1. monoclinic hafnium oxide, nickel interstitial, charge +1, spin 1/2, about Ci symmetry, nucleus: O with 1 Ni at 1.98 Å and 3 Hf at 2.09 to 2.17 Å, 1.98 Å from the atom with the most spin, mean of 2 alike: HSE06 a_iso(¹⁷O) -25.9 MHz, anisotropic ¹⁷O hyperfine coupling constant b (A∥ = a + 2b) -6.73 MHz, ¹⁷O CQ -1.84 MHz, quadrupole asymmetry parameter 0.72, Voronoi spin population of the atom 0.031 electrons, s-orbital spin population in the atom's PAW sphere 0.003 electrons
2. single gas-phase pair of neutral Be and V atoms, lowest state found, impact parameter b = 0, vs. Ecm: scalar-relativistic PBE0 (remark: not checked against measurements) closest-approach distance at 1 eV 1.700 angstrom, closest-approach distance at 3 eV 1.491 angstrom, closest-approach distance at 10 eV 1.150 angstrom, closest-approach distance at 30 eV 0.902 angstrom, closest-approach distance at 100 eV 0.672 angstrom, closest-approach distance at 300 eV 0.4606 angstrom
3. reaction [Ni(NH₃)₄(H₂O)₂]²⁺ + NH₃ ⇌ [Ni(NH₃)₅(H₂O)]²⁺ + H₂O in aqueous solution: LC-ωPBE-D3(BJ)/SMD//B3LYP-D4 with no outer waters (remark: the same calculation in ωB97M-V/SMD missed its lab check; the method's mean absolute error on like measurements is 8.8 log units) log₁₀ K_bind (25 °C) 3.9
4. Gd,Sc-codoped polar orthorhombic (Pca2_1) ZrO₂ with Gd on 3.12% and Sc on 3.12% of the cation sites and compensating vacancies on 1.56% of the O sites, unstressed, disorder represented by a single Zr₃₀GdScO₆₃ quasirandom cell: HSE06 (remark: not checked against measurements) mean high-frequency relative permittivity 4.62
5. an O vacancy with added NH near the interface of amorphous HfO2 on amorphous InGa3Zn2O8, 0.2 Å into the amorphous HfO2 from interface 1: HSE06 (remark: one site in one model) net spin polarization N↑ − N↓ in charge state +1 1 μ_B, Hirshfeld spin population of the most spin-polarized atom, N, charge state +1 0.70 μ_B
6. In-Ga-Zn oxide (amorphous, 5:1:3 metal atomic ratio), In atom (bonded to 5 O; 2.90 Å from the defect) at interstitial H (charge -1; as a hydroxyl; nearest metals Zn at 2.4 Å, In at 2.6 Å, In at 2.7 Å, In at 2.7 Å and In at 2.8 Å): r²SCAN (remark: such values missed their lab check, which had only other elements; a learned potential made the glass; it may ionize in a larger cell; metals trap two of the electrons, and in HSE06 such forms are almost never as stable as charge +1) ¹¹⁵In quadrupole coupling C_Q (eQV_zz/h) -199 MHz, η (EFG) 0.37
7. a 6-atom Co cluster on Al(111), unreacted with the surface: r2SCAN+rVV10 (remark: this method missed its lab check; a larger cell may hold a lower, longer shape; rests on an intact structure that is metastable against reacting with the surface) energy of the heaped or upright form less the flat-lying form 0.48 eV
8. aqueous species ScCl(OH)(H₂O)₄⁺, S = 0 state in an octahedral environment: B3LYP-D4/C-PCM with no outer waters O–H bond length of the H with the most positive partial charge 0.971 angstrom, vibrational ZPE 284.8 kJ mol⁻¹, scandium coordination number (CN) 6
9. nitrogen substituting for oxygen in amorphous gallium zinc oxide with Ga:Zn = 1:5, O site with Ga–O = 1.87 Å and Zn–O = 2.02, 2.03, 2.12 Å before defect formation: r²SCAN (remark: a learned potential made the glass; not checked against measurements, and a related check on crystals missed; one site in one model) transition level (+/-) above Ev 0.35 eV
10. a-Si₃N₄ surface at coverages of 4.3 nm⁻² for NH₂ and 4.3 nm⁻² for NH, etch step (*N)2(*NH)Si(NH2) + H2O(g) → (*N)2(*NH)Si(OH) + NH3(g) (H2O replacing NH2), scission of the 1.71 Å bond at the Si with starting Si-N bonds of 1.71, 1.71, 1.81 and 1.85 Å, in-plane cell area 1.16 nm²: rev-vdW-DF2//r2SCAN+rVV10 (remark: not checked against measurements; a better way to the gas may need less; its edge-sharing tetrahedra may be unusually reactive; one patch of a glass that a learned potential made; one site of one small amorphous model; other bonds change too; the surface is metastable, as it has a lower form) E_des of the gaseous product 0.55 eV
11. bare W(110) slab, B atom (bonded to 3 Cl, and to 3 W of the surface) of intact adsorbed BCl3, adsorbate coverage of 0.88 per nm²: RPBE ΔSCF on r2SCAN+rVV10 geometries (remark: its lab check passed, but had no case like this; at best metastable, as a reacted form is lower) B 1s core-electron binding energy (CEBE) from EF on a scale anchored to one measured line 192.05 eV
12. N₂H₄* → 2 NH₂* on N/Ti-terminated TiN(100): RPBE//rev-vdW-DF2 (remark: not checked against measurements) reaction energy for separately adsorbed reactants and products -1.76 eV